Computed values

Compound & Space group & Functional & Excess enthalpy over a mechanical mixture of I4/mmm Ba$_{2}$Mg$_{2}$As$_{2}$O and I4/mmm Ba$_{2}$Mg$_{2}$P$_{2}$O [meV/atom] \\
\hline
Ba$_{4}$Mg$_{4}$AsP$_{3}$O$_{2}$ & Amm2 & HSE & 1.901 \\